Computed values

Task: estimate the r2SCAN result for Nb2Au [I4/mmm].
Answer: unscreened Drude plasma energy 6.05 eV, minimum unscreened plasma energy over polarizations 5.47 eV, lowest volume plasmon energy E_p 14.64 eV, quasi-static Q_LSPR (−ε_1/ε_2) at 633 nm 0.21, total solar absorptance of an opaque surface 35 % and VLT (10 nm film) 17 %

Q: What does r2SCAN give for cubic HfPdAgIn intermetallic [F-43m, No. 216]?
A: The bulk modulus is 141 GPa.

Task: estimate the r2SCAN result for tetragonal W₃NiIr₄ intermetallic [I4/mmm, No. 139].
Answer: plasma frequency ω_p 4.14 eV, √⟨v_F²⟩ 4.25 ×10⁵ m/s, product of resistivity and mean free path 13.5 ×10⁻¹⁶ Ω m², ω_p,min 2.76 eV, ω_p,max 4.69 eV and ρ × λ (best axis) 10.9 ×10⁻¹⁶ Ω m²

Task: estimate the HSE06 result for monoclinic Na₂BaNpBr₈ (sodium barium neptunium bromide) [P2/m, No. 10].
Answer: calculated band gap 2.06 eV